[rev-vdW-DF2] atomic H adsorbed on Co/Si-terminated CoSi(100) precovered with 15.4 H per nm², periodic surface cell of 1.56 square nanometres: d_min(H–Co), adsorbate H to surface Co = 1.55 Å, d_min(H–Si), adsorbate H to surface Si = 1.82 Å